Task: estimate the DFT (LDA) result for nitratine (NaNO3) (under an applied pressure of 8 GPa).
Answer: computed smallest direct gap 3.192 eV